First-principles data

Au2Pd2Ba3Ge4 (Immm, no. 71); DFT (r2SCAN); intensity reflection coefficient at 450 nm 35 %; intensity reflection coefficient at 550 nm 46 %; intensity reflection coefficient at 633 nm 53 %; intensity reflection coefficient at 650 nm 54 %